Simulation summary

compound; space group; functional; remark; net moment [μB per atom]
Nd3FeO6; Cmc2_1; DFT (r2SCAN); "4f moments left out; the magnetic order is undecided"; 0.5
LiAg7Cd16Al8S32; I-42m; r²SCANh; -; 0.0
TaFeGe; Pnma; r²SCAN+rVV10; -; 0.0
Y16Bi15CuO48; P1; DFT (r2SCAN); the magnetic order is undecided; 0.0
Zn2TiON2; Cmc2_1; DFT (r2SCAN); -; 0.0
Cr3Al; P4/mmm; DFT (r2SCAN); -; 0.7
Hf2MoTl; P4/mmm; DFT-PBEsol; -; 0.0
RbBa2As5; Cmc2_1; r²SCAN+rVV10; -; 0.0
Nb2NiTe4; P-3m1; r²SCAN+rVV10; -; 0.0
AlSiCN; Pmn2_1; HSE06+D3; -; 0.0
CaBi2Se4; R-3m; vdW-DF3-opt2; -; 0.0
SnS2; Fd-3m; DFT (r2SCAN); -; 0.0
Ca3Mo2O7; Cmc2_1; r²SCANh; -; 0.0
Ni2Mn3O8; P63mc; r²SCAN+U; the magnetic order is undecided; 0.0
CaMgGe; P4/nmm; DFT (r2SCAN); -; 0.0
NaCa8Mn15Sb16; Cm; r²SCAN+rVV10; -; 0.1
InPb2Sb; I-42d; r²SCAN+rVV10; -; 0.0
ordered ZnTe0.5Se0.5; P-4m2; r²SCAN+rVV10; -; 0.0
ScS2; C2/m; DFT (r2SCAN); -; 0.0
NiVO4; C2/m; r²SCANh; the magnetic order is undecided; 0.2
In12RhV3O28; P1; r²SCANh; the magnetic order is undecided; 0.0
Cr5N6; P6_3/mcm; r²SCAN+U; -; 0.0
Cu2SiSe3; Imm2; DFT (r2SCAN); -; 0.0
AgAl8; I4/mmm; DFT (r2SCAN); -; 0.0